Calculated properties

Ta2WZrSe8 [P3m1]
functional: rVV10
calculated E_gap: 0.00 eV

InGa3As2Sb2 [R3m], +1.5% biaxial strain in the (11-20) plane
functional: r²SCAN
remark: without LO-TO splitting
top zone-centre optical mode: 245 cm^-1

Sr2FeO2F2 [I4/mmm], -3.6% uniaxial strain along [110], other dimensions held
functional: PET-OMat-S (machine-learned potential)
remark: without LO-TO splitting
top zone-centre optical mode: 547 cm^-1

intermetallic Co₂LiSn [Fm3̄m, #225]
functional: r2SCAN+SOC
calculated E_gap: 0.00 eV

AsCHfTi [P6̄m2, #187]
functional: r2SCAN-L
calculated E_gap: 0.00 eV

intermetallic MgIrCu₂ [P4/mmm, #123]
functional: DFT-LDA
average DOS within approximately ±0.2 eV of the Fermi level: 0.501 states/eV per atom
mean Fermi velocity ⟨vF⟩: 5.295 10⁵ m/s

intermetallic BaCaLa₂Rh [P4/mmm, #123]
functional: mBEEF
average volume per atom: 38.6 Å³/atom

zirconium titanium telluride (ZrTiTe₄) [C2/m, #12]
functional: rVV10
softest optical mode frequency at q = 0 (negative if unstable): 46.93 cm^-1